DFT results

According to harmonic transition-state theory on r²SCAN+rVV10//rev-vdW-DF2, the reaction SiHCl* → SiCl* + H* on Rh(111) (remark: the same calculation in rev-vdW-DF2 missed its lab check on barriers; the saddle is mainly another motion than the bond's breaking; the slab's lower magnetic state isn't used) has a log₁₀ of the forward rate constant k_f (s⁻¹) at 200 °C of 10.1, a log₁₀ of the forward rate constant k_f (s⁻¹) at 300 °C of 10.6, a log₁₀ of the forward rate constant k_f (s⁻¹) at 400 °C of 10.9 and a log10 of the backward rate constant in site⁻¹ s⁻¹ at 300 °C and unit coverages of 3.6.
At the harmonic transition-state theory on rev-vdW-DF2 level, the elementary step cyclo[C(CC)CCHCCHCH]* + O* -> cyclo[C(CC)CCCCHCH]* + OH* on the Ru(10-11) surface (remark: this method missed its lab check on barriers) shows a log10(k_f/s⁻¹) at 200 °C, per site at unit coverages of -3.1, a log10(k_f/s⁻¹) at 300 °C, per site at unit coverages of -0.2, a log10(k_f/s⁻¹) at 400 °C, per site at unit coverages of 1.7 and a log10 of the backward rate constant in site⁻¹ s⁻¹ at 300 °C and unit coverages of 6.8.
According to harmonic transition-state theory on RPBE//rev-vdW-DF2, the reaction SiHCl2* → SiCl2* + H* on Mo(321) (remark: a reactant or product has no intact minimum; further bonds break past the saddle) has a log₁₀ of the forward rate constant k_f (s⁻¹) at 200 °C of 12.5, a log₁₀ of the forward rate constant k_f (s⁻¹) at 300 °C of 12.6 and a log₁₀ of the forward rate constant k_f (s⁻¹) at 400 °C of 12.7.
At the harmonic transition-state theory on optB88-vdW//rev-vdW-DF2 level, the reaction CH3C(O)O* + O* → CH2C(O)O* + OH* on Ir(211) (remark: the same calculation in rev-vdW-DF2 missed its lab check on barriers) shows a log10(k_f/s⁻¹) at 200 °C, per site at unit coverages of -9.7, a log10(k_f/s⁻¹) at 300 °C, per site at unit coverages of -6.0, a log10(k_f/s⁻¹) at 400 °C, per site at unit coverages of -3.4 and a log10 of the backward rate constant in site⁻¹ s⁻¹ at 300 °C and unit coverages of 0.4.
According to harmonic transition-state theory on optB88-vdW//rev-vdW-DF2, loss of one H atom from adsorbed CH2NH2 to the surface, forming CH2NH* and H*, on Si-terminated CoSi2(111) (remark: the same calculation in rev-vdW-DF2 missed its lab check on barriers) has a log₁₀ of the forward rate constant k_f (s⁻¹) at 200 °C of 3.4, a log₁₀ of the forward rate constant k_f (s⁻¹) at 300 °C of 5.0, a log₁₀ of the forward rate constant k_f (s⁻¹) at 400 °C of 6.2 and a log10 of the backward rate constant in site⁻¹ s⁻¹ at 300 °C and unit coverages of 0.8.
According to harmonic transition-state theory on RPBE//rev-vdW-DF2, splitting of CHCHO* into co-products HCO* and CH* on the (111) face of nickel has a log₁₀ of the forward rate constant k_f (s⁻¹) at 200 °C of 4.0, a log₁₀ of the forward rate constant k_f (s⁻¹) at 300 °C of 5.5, a log₁₀ of the forward rate constant k_f (s⁻¹) at 400 °C of 6.5 and a log10 of the backward rate constant in site⁻¹ s⁻¹ at 300 °C and unit coverages of 6.6.
At the harmonic transition-state theory on r²SCAN+rVV10//rev-vdW-DF2 level, the reaction AlCl3F* → AlCl3* + F* on Al-terminated Al3Ti(110) (remark: the same calculation in rev-vdW-DF2 missed its lab check on barriers) shows a log₁₀ of the forward rate constant k_f (s⁻¹) at 200 °C of 9.7, a log₁₀ of the forward rate constant k_f (s⁻¹) at 300 °C of 10.3, a log₁₀ of the forward rate constant k_f (s⁻¹) at 400 °C of 10.7 and a log10 of the backward rate constant in site⁻¹ s⁻¹ at 300 °C and unit coverages of 9.6.
According to harmonic transition-state theory on optB88-vdW//rev-vdW-DF2, the reaction MoHCp2* → MoCp2* + H* on Si-terminated tetragonal MoSi2(112) (remark: the same calculation in rev-vdW-DF2 missed its lab check on barriers) has a log₁₀ of the forward rate constant k_f (s⁻¹) at 200 °C of 10.3, a log₁₀ of the forward rate constant k_f (s⁻¹) at 300 °C of 11.0, a log₁₀ of the forward rate constant k_f (s⁻¹) at 400 °C of 11.4 and a log10 of the backward rate constant in site⁻¹ s⁻¹ at 300 °C and unit coverages of 6.7.